Computed values

Calculations on a sheet of MoReS3Se (Cm) (2 layers) with optPBE-vdW yield a density of states within about 0.2 eV of the Fermi level of 0.515 states/eV per atom.